reaction Ta(NH)* → Ta* + NH* on N-terminated ε-TaN(10-11)
functional: r²SCAN+rVV10//rev-vdW-DF2
remark: this method puts whole depositions too far uphill
reaction energy relative to isolated adsorbed species, without coadsorbate interactions: 0.59 eV

elementary step MoO(NH)Cl4* → MoO(NH)Cl3* + Cl* on β-Mo2N(001) (Mo/N termination)
functional: rev-vdW-DF2
remark: this method puts whole depositions too far uphill
reaction energy relative to isolated adsorbed species, without coadsorbate interactions: -2.49 eV

adsorbate-free MgO(100), etch step HF(g) → F (on 1 Mg) + H (on 1 O) (HF splitting its H-F bond, starting over Mg and O), 1.41 nm² cell
functional: r²SCAN+rVV10
remark: not checked against measurements
reaction energy from separated reactants to product: -1.16 eV

organosilica glass (SiCOH) with Si:CH3 = 3:2 (model composition Si27C18O45H54), reaction Si-O + HBr → Si-Br + H-O of one molecule with one Si-O bond, at one 1.62 Å bond picked as typical, with the attacked Si bonded to 3 O and 1 C, and the leaving O to 2 Si at an angle of 150° to the bond
functional: rev-vdW-DF2 on r²SCAN+rVV10 geometries
remark: the same calculation in r2SCAN+rVV10 missed its lab check on reaction energies; the glass is a bond-switching model
reaction energy relative to the gas-phase molecule and the pristine glass (negative = exothermic): 0.64 eV

clean Ge(001)-2×1, reaction Ga (adatom) + Ge (top layer) → Ga (top layer) + Ge (adatom) (an adatom's exchange into the top layer), 2.56 nm² cell
functional: RPBE//r²SCAN+rVV10
remark: not checked against measurements
E_rxn: 0.36 eV

SiF3CH3(ads) → SiF2CH3(ads) + F(ads) on the Ru(0001) surface
functional: RPBE//rev-vdW-DF2
remark: not checked against measurements
reaction energy relative to isolated adsorbed species, without coadsorbate interactions: 0.71 eV

breakdown of CH3NH already adsorbed on iridium (111) into CH3* and NH*
functional: RPBE//rev-vdW-DF2
remark: not checked against measurements
reaction energy relative to isolated adsorbed species, without coadsorbate interactions: -0.23 eV

CH3C(CH2)NH2(ads) → CH3C(CH2)NH(ads) + H(ads) on the Cu(111) surface
functional: r²SCAN+rVV10//rev-vdW-DF2
remark: not checked against measurements
reaction energy relative to isolated adsorbed species, without coadsorbate interactions: 0.07 eV

reaction MoCp(CO)2(NO)* + O* → Mo(CO)2(NO)* + cyclo[CH(O)CHCHCHCH]* on Mo(321)
functional: rev-vdW-DF2
remark: this method puts whole depositions too far uphill
reaction energy relative to isolated adsorbed species, without coadsorbate interactions: 1.11 eV

hydroxylated (101) surface of α-cristobalite SiO2, 4.9 OH nm⁻², all single silanols, reaction O-Hf(C5H5)(NMe2)2* + O → O-Hf(C5H5)(NMe2)(NMeCH2)* + OH (hydrogen abstraction by a radical; following O-H* + HfCp(NMe2)3 → O-Hf(C5H5)(NMe2)2* + HNMe2; the grafted Hf is bonded to one O of the surface), 1.63 nm² cell
functional: ωB97M-V//r²SCAN+rVV10
remark: not checked against measurements
energy of the separated products relative to the separated reactants: -0.45 eV
E(separated products, best site found) − E(separated reactants): -0.48 eV

Si0.5Ge0.5(100)-(2×1), with one F on each dimer atom, etch step (*Si)SiF3 + F(g) → *Si• + SiF4(g) (F• breaking the last Si-Si back bond; once the site has reacted with 2 F2), at a site where one Si atom starts bonded to F at 1.56, F at 1.59, F at 1.60, Si at 2.34 Å, 1.22 nm² cell
functional: r²SCAN+rVV10
remark: not checked against measurements; one random arrangement of the alloy
ΔE (separated reactants → separated products): -4.12 eV

SiClN(CH3)2* decomposition to N(CH3)2* + SiCl* on an Ni-terminated δ-Ni2Si(100) slab with axes labelled so that b < a < c
functional: rev-vdW-DF2
remark: not checked against measurements
reaction energy relative to isolated adsorbed species, without coadsorbate interactions: 0.39 eV

bare W(110), reaction PC4H11O3* → PC4H10O2* + HO* at a full inhibitor layer of butylphosphonic acid (bound by BuPO3H2 → PC4H10O3* + ½ H2; 5.4 per nm²), 1.48 nm² cell
functional: r²SCAN+rVV10
remark: this method missed its lab check on layers' densities and losses; other bonds change too; the initial surface has a lower form; the products may lie far above their lowest places
reaction energy with products adsorbed: -0.06 eV

2×2 In adatom structure of clean InN(0001), reaction H2(g) → H* + H* (dissociative adsorption; H goes to the In adatom and H to the In rest atom) at an adatom and the nearest rest atom (bare In and bare In), 1.30 nm² cell
functional: HSE06-D3(BJ)//r²SCAN+rVV10
remark: not checked against measurements; the path was followed in a higher electronic state
reaction energy relative to the separated reactants: -0.76 eV

CH3CCHC(CH3)O(ads) → CH3CCHCCH3(ads) + O(ads) on CoSi(100) with mixed Co/Si termination
functional: rev-vdW-DF2
remark: not checked against measurements
reaction energy relative to isolated adsorbed species, without coadsorbate interactions: -0.05 eV

*Si2H6 → *SiH3SiH2 + *H on C54-TiSi2(111) (Si-terminated)
functional: optB88-vdW//rev-vdW-DF2
remark: not checked against measurements
reaction energy relative to isolated adsorbed species, without coadsorbate interactions: -0.34 eV

C2H5(ads) → C2H4(ads) + H(ads) on NiSi(111) with mixed Ni/Si termination
functional: r²SCAN+rVV10//rev-vdW-DF2
remark: not checked against measurements
reaction energy relative to isolated adsorbed species, without coadsorbate interactions: -0.29 eV

the reaction SiF* → F* + Si* on Si-terminated NiSi2(111)
functional: rev-vdW-DF2
remark: not checked against measurements
reaction energy relative to isolated adsorbed species, without coadsorbate interactions: -0.62 eV

Co(0001) at a terrace loading of 1.2 I/nm², etch step *Co + *I → CoI(g) (the Co is an adatom, and takes I from the terrace), 0.84 nm² cell
functional: rev-vdW-DF2//r²SCAN+rVV10
remark: not checked against measurements
energy change of the surface reaction up to the adsorbed products, without desorption: 0.16 eV

amorphous Si3N4 with 4.3×10¹⁴ cm⁻² NH2 and 4.3×10¹⁴ cm⁻² NH, reaction N-H* + Zr(NMe2)4 → N-Zr(NMe2)3* + HNMe2 (Zr(NMe2)4 = tetrakis(dimethylamido)zirconium), 1.16 nm² cell
functional: HSE06-D3(BJ)//r²SCAN+rVV10
remark: not checked against measurements; includes a surface proton's move; its edge-sharing tetrahedra may be unusually reactive; one patch of a glass that a learned potential made; the slab has a lower form
adsorbed-product state energy with respect to the isolated reactants: -1.09 eV
reaction energy between isolated reactants and isolated products: -0.57 eV
annealed-surface reaction energy, separated reactants to separated products: -1.26 eV
reaction energy for desorption of the gaseous product: 0.53 eV

Si(110):H (1 H per top Si), etch step (*Si)(*SiH)2SiF + F2(g) → (*Si)(*SiH)SiF2 + *SiHF (F2 breaking the Si-Si chain bond), 1.25 nm² cell
functional: RPBE//r²SCAN+rVV10
remark: not checked against measurements; the molecule's second half may instead land elsewhere or escape
reaction energy from separated reactants to product: -5.89 eV

AlN(0001), with three F for every four top Al atoms, etch step *AlF + *N + HF(g) + H2O(g) → *AlF-F + *N-H + H2O(g) (HF splitting its H-F bond over AlF and N, with H2O as the proton's relay), at a site with one N that starts bonded to Al at 1.91, Al at 1.93, Al at 1.94 and Al at 1.95 Å, 1.00 nm² cell
functional: r²SCAN+rVV10
remark: not checked against measurements; other bonds change too; the polar slab has an unscreened field; the product isn't quite the equation's
ΔE_rxn with reactants and products at infinite separation: -0.58 eV
reaction energy ΔE_r (free reactants to adsorbed products, desorption excluded): -3.18 eV

NH(ads) + O(ads) → OH(ads) + N(ads) on Si-terminated tetragonal MoSi2(112)
functional: rev-vdW-DF2
remark: not checked against measurements; the surface itself rearranges
reaction energy relative to isolated adsorbed species, without coadsorbate interactions: 0.05 eV

reaction Rh(cyclo[CCHCHCHCH])(CO)2* → Rh(CO)2* + cyclo[CCHCHCHCH]* on Si-terminated MnP-type RhSi(011) (axes b < a < c)
functional: rev-vdW-DF2
remark: this method puts whole depositions too far uphill
reaction energy relative to isolated adsorbed species, without coadsorbate interactions: -0.25 eV

elementary step C2* → 2C* on CoAl(110) terminated by both Al and Co
functional: rev-vdW-DF2
remark: not checked against measurements; the program warned about an electronic state
reaction energy relative to isolated adsorbed species, without coadsorbate interactions: -0.15 eV

the reaction PF2* → PF* + F* on Al/Rh-terminated RhAl(110)
functional: RPBE//rev-vdW-DF2
remark: not checked against measurements
reaction energy relative to isolated adsorbed species, without coadsorbate interactions: 0.16 eV

F-doped silicon oxide (SiOF) with 7 at.% F (amorphous Si36F8O68 model), reaction Si-F + HF → Si-F + HF of one molecule with one Si-F bond, lowest found in a search over such bonds
functional: r²SCAN+rVV10
remark: this method missed its lab check on reaction energies; the glass is a bond-switching model; an exchange, so it measures only a rearrangement of the glass
reaction energy (relative to the gas-phase molecule and pristine glass, by-product in the gas phase, negative if exothermic): 0.00 eV

dissociation of adsorbed CH3CH2OH into adsorbed CH3CHOH and H on CO-precovered Rh(111) (9.9 CO per nm²), 1.01 nm² cell
functional: r²SCAN+rVV10//rev-vdW-DF2
remark: not checked against measurements; includes a transfer of charge that depends on the cell, and is probably overstated; the slab's lower magnetic state isn't used
reaction energy relative to isolated adsorbed species, without coadsorbate interactions: 0.10 eV

BHCl2(ads) → BHCl(ads) + Cl(ads) on the Ni(111) surface
functional: rev-vdW-DF2
remark: not checked against measurements
reaction energy relative to isolated adsorbed species, without coadsorbate interactions: -0.66 eV

Ta(CH3)3Cl2* + H* → Ta(CH3)2Cl2* + CH4* on Si-terminated TaSi2(10-12)
functional: r²SCAN+rVV10//rev-vdW-DF2
remark: this method puts whole depositions too far uphill; the surface itself rearranges
reaction energy relative to isolated adsorbed species, without coadsorbate interactions: -0.75 eV

cyclo[C(CH2CH3)CH2CH2CH2CH2]* -> cyclo[C(CH2CH3)CH2CH2CH2CH]* + H* on Al-terminated RuAl(100)
functional: rev-vdW-DF2
remark: not checked against measurements
reaction energy relative to isolated adsorbed species, without coadsorbate interactions: 0.19 eV

hydroxylated monoclinic ZrO2(-111) facet bearing 4.5 bridging OH groups per square nanometer, reaction [C2H3O2]* + MoCl5 → Cl* + [C2H3O2]MoCl4* at a full inhibitor layer of acetic acid (bound by AcOH + OH* → C2H3O2* + H2O; 4.5 per nm²), 1.33 nm² cell
functional: optB88-vdW//r²SCAN+rVV10
remark: not checked against measurements; in the adsorbed product the ligand only bridges to the surface; other bonds change too
adsorbed-product state energy with respect to the isolated reactants: -0.99 eV